{"compound": "NbVO₄", "space_group": "Cmm2, no. 35", "system": "parallel spin alignment", "method": "HSE06", "net moment [μB per atom]": 0.3}
{"compound": "AgMg₃Ca₄Sr₄", "space_group": "P1, no. 1", "method": "r²SCAN", "volume [Å³ per atom]": 40}